DFT results

AgNa2F3 in Immm by HSE06+BSE → binding energy of the lowest direct exciton 1.900 eV
MnV2 in I4/mmm, biaxial ε∥ = -1.5%, (110) plane by HSE06 → volume 12 Å³/atom
Zn4AgAu3 in R-3m, under 20 GPa pressure by r2SCAN → volume 14 Å³/atom
Cd2BeSe3 in Cc by TASK → calculated smallest direct gap 2.689 eV
Zn2Si in Fm-3m by PET-MAD-S 1.6 (machine-learned potential) (remark: without LO-TO splitting) → highest zone-center phonon 211 cm-1
TaSbAs in P1 by PBEsol → energy of mixing from TaAs2 and TaSb2 in the C2/m structure 36.23 meV/atom
Nb3C2 in C2/m by PBEsol → formation energy -0.6 eV/atom
MgCa2N2 in C2/m, +1% biaxial strain in (001), no Poisson relaxation by MACE-MPA-0 (machine-learned potential) → lowest optical phonon at the zone centre (negative if imaginary) 138.8 cm⁻¹
CuNi2W in P4/mmm by r2SCAN+rVV10 → volume 12 Å³/atom
SrZn2GeP in I4mm by SCAN → calculated band gap 0.0 eV
Ga2Al2As3Sb in Cmm2, +3% uniaxial strain along [010], other dimensions held by HSE06 (remark: without LO-TO splitting) → highest zone-center phonon 354 cm-1
Ga2Au2Ba in I4/mmm, +2.25% uniaxial deformation along [001] by PET-OMat-S (machine-learned potential) (remark: without LO-TO splitting) → highest zone-center phonon 145 cm-1
LiNa2AsSe4 in I-4 by AM05 (remark: doubtful) → mean electronic relative permittivity 5.654, long-wavelength refractive index (mean over directions) 2.378
Ti2Hf2CN in Pm by r2SCAN+D3(BJ) → density of states within about 0.2 eV of the Fermi level 0.487 states/eV per atom
Fr5HBr4 in I4/m by r2SCAN → lattice constant a 11.54 Å, lattice constant c 7.376 Å, density 4.856 g/cm³, mean distance to the nearest neighbour 3.519 Å, mean distance from Fr to its 6 nearest neighbours 3.668 Å
Sr2H4SeS3 in Cm, -1% uniaxial strain along [001] by PET-OMat-S+D3(BJ) (machine-learned potential) (remark: without LO-TO splitting) → highest zone-center phonon 2612 cm-1
SnBaN in P42/mmc by HSE06 (remark: doubtful: it includes the strain energy of another functional's geometry) → formation energy -0.1 eV/atom
AuCo2Fe2Ti in Imm2, biaxial ε∥ = +1%, (001) plane by PBEsol (remark: doubtful) → lowest optical phonon at the zone centre (negative if imaginary) 126.3 cm⁻¹
Be3Hg2ZnS6 in P3m1 by r2SCAN → lowest optical phonon at the zone centre (negative if imaginary) 11.28 cm⁻¹
InSiTe2S in C2, under 1 GPa pressure by Hartree-Fock → calculated smallest direct gap 6.776 eV
germanium diphosphide in Pa-3, under 16 GPa pressure by LDA → calculated band gap 0.0 eV
silver(II) sulphate in P-1, biaxial ε∥ = -1.5%, (010) plane by r2SCAN → longest distance from S to its first shell of neighbours 1.489 Å, strain normal to the (010) plane 1.633 %
Li4Cs2AsSb in Pmm2 by r2SCAN+D4 (remark: doubtful) → hole mass (harmonic mean over directions) 0.418 m_e
GaScN2 in P2/m by RPA@r2SCAN → formation energy -1.1 eV/atom